Simulation summary

Calculations on CaMnO2 in Fd-3m with r²SCAN yield a density of 4.33 g/cm³, an energy above competing phases of 47 meV/atom and a cohesive energy of 5.26 eV/atom.
As measured, TiOBr (Pmmn) has a density of 4.24 g/cm³ (orthorhombic, X-ray diffraction). With PBE, we obtain for TiOBr in Pmmn a density of 3.82 g/cm³, an energy above competing phases of 27 meV/atom, a cohesive energy of 5.40 eV/atom and a states at Fermi level of 0.64 per eV per atom.
With PBE, we obtain for Tc7U4Ge6 in Im-3m, cubic a density of 11.90 g/cm³, an energy above competing phases of -178 meV/atom, a cohesive energy of 6.07 eV/atom and a states at Fermi level of 0.94 per eV per atom.
With r2SCAN+rVV10, we obtain for Hf2BCl2 in P-3m1 a density of 7.83 g/cm³, an energy above competing phases of -83 meV/atom, a cohesive energy of 6.08 eV/atom and a states at Fermi level of 0.20 per eV per atom.
In the lab, NaVO3 (β, metamunirite, Pnma) shows a density of 2.92 g/cm³ (calculated from unit cell, X-ray). With r²SCAN, we obtain for sodium metavanadate in C2/c, monoclinic a density of 3.47 g/cm³, an energy above competing phases of 152 meV/atom and a cohesive energy of 5.20 eV/atom.
Calculations on U2Si in C2/m, monoclinic (no spin) with r²SCAN yield a density of 14.46 g/cm³, a cohesive energy of 5.39 eV/atom and a states at Fermi level of 2.00 per eV per atom.
With r²SCAN, we obtain for thorium dinitride in Immm, orthorhombic a density of 9.81 g/cm³ and a cohesive energy of 6.36 eV/atom.
Calculations on Co13Y in Fm-3c, cubic with r²SCAN yield a density of 8.26 g/cm³, an energy above competing phases of 18 meV/atom, a cohesive energy of 4.71 eV/atom and a states at Fermi level of 0.81 per eV per atom.
Experiment gives PbO (P4/nmm) a density of 9.35 g/cm³ (litharge (tetragonal)). With r2SCAN+U, we obtain for PbO in P4/nmm a density of 8.74 g/cm³.
With r²SCAN, we obtain for Ag3AsCl6 in C2/m, monoclinic a density of 4.03 g/cm³, an energy above competing phases of 21 meV/atom and a cohesive energy of 2.63 eV/atom.
In experiments on Fe4Bi2O9 (Pbam), the density is 6.51 g/cm³ (orthorhombic, ceramic). With r2SCAN+rVV10, we obtain for Fe4Bi2O9 in Pbam, orthorhombic a density of 6.52 g/cm³, an energy above competing phases of 26 meV/atom and a cohesive energy of 4.94 eV/atom.
Calculations on SiOS in R-3, rhombohedral with r²SCAN yield a density of 1.97 g/cm³, an energy above competing phases of 64 meV/atom and a cohesive energy of 5.31 eV/atom.
With PBE, we obtain for Nb3TiO6 in R-3, rhombohedral a density of 5.29 g/cm³, an energy above competing phases of -68 meV/atom and a cohesive energy of 7.05 eV/atom.
Calculations on Ir2NiW in Pmma, orthorhombic with r²SCAN yield a density of 19.16 g/cm³, a cohesive energy of 6.97 eV/atom and a states at Fermi level of 0.46 per eV per atom.
Measurements on MgIn2S4 (spinel, Fd-3m) find a density of 4.132 g/cm³ (X-ray density). With r2SCAN+rVV10, we obtain for MgIn2S4 in P3m1 a density of 3.83 g/cm³, an energy above competing phases of 91 meV/atom and a cohesive energy of 3.74 eV/atom.
With r2SCAN+rVV10, we obtain for BaHPO4·H2O in P1, triclinic a density of 3.73 g/cm³ and a cohesive energy of 4.85 eV/atom.
With r²SCAN, we obtain for NiCoFeMn in F-43m, cubic a density of 7.95 g/cm³, a cohesive energy of 4.51 eV/atom and a states at Fermi level of 0.554 per eV per atom.
Experimentally, MnFe2O4 (spinel, Fd-3m) has a density of 5 g/cm³ (293 K). Calculations on manganese ferrite in Ima2, orthorhombic with r2SCAN+U yield a density of 4.93 g/cm³.
Calculations on NaRbP2O6 in P1, triclinic with r²SCAN yield a density of 2.95 g/cm³ and a cohesive energy of 4.96 eV/atom.
Experimentally, BaFe2O4 (hexagonal, P63/mmc) has a density of 4.78 g/cm³ (298 K, X-ray). With r2SCAN+U, we obtain for BaFe2O4 in Pc a density of 4.22 g/cm³ and an energy above competing phases of 78 meV/atom.
Measurements on NO2 (solid, Im-3) find a density of 1.979 g/cm³ (78 K). Calculations on nitrogen dioxide in P-1, triclinic with r2SCAN+D4 yield a density of 1.93 g/cm³ and an energy above competing phases of 83 meV/atom.
Calculations on CaRbAs in P63/mmc, hexagonal with r²SCAN yield a density of 3.13 g/cm³ and a cohesive energy of 2.73 eV/atom.
Calculations on Ga3Au7Ni2 in P4/mmm, tetragonal with r²SCAN yield a density of 15.26 g/cm³, an energy above competing phases of 57 meV/atom, a cohesive energy of 3.60 eV/atom and a states at Fermi level of 0.31 per eV per atom.
Calculations on Hg3Cs2Te2O10 in P-1, triclinic with r²SCAN yield a density of 6.36 g/cm³ and a cohesive energy of 3.11 eV/atom.